Simulation summary

formula; case; functional; mean bond length ⟨Co–Cl⟩ [Å]; mean Co–O(aqua) distance [Å]; number of H-bonds donated to outer-shell waters; count of accepted hydrogen bonds from outer-sphere water
[CoCl2(H2O)4]⁺ cation in water; octahedrally coordinated, singlet spin state; B3LYP-D4/C-PCM with 12 explicit outer waters; 2.277; 1.933; 8; 1